## Cu3TaTe4 in P-43m
r2SCAN with spin-orbit coupling results
band gap with spin-orbit coupling in r2SCAN: 1.11 eV